PdZnAl4 (I222, #23), gallium substitutional on zinc (GaZn), doped at 1 in 4, biaxially strained by -1.2% in the (100) plane by PET-OMAD-S (machine-learned potential) => substitution energy 0.07 eV
palladium diselenide (Pa-3, #205), copper substitutional on palladium (CuPd), on 1 of 8 sublattice sites by PW91 (remark: doubtful: it includes the strain energy of another functional's geometry) => substitution energy 0.53 eV